DFT results

Al2Ga3P2As3 (R3m) by GGA-PBE -> formation energy -0.4 eV per atom
InGaSe2 (Cm) by r²SCAN (remark: doubtful: it includes the strain energy of another functional's geometry) -> formation energy -0.7 eV per atom
Ca3AgAu2PSb2 (Pm) by GGA-PBEsol -> formation energy -0.8 eV per atom
Ga2In6Se5S3, sheet by GGA-PBE -> formation energy -0.5 eV per atom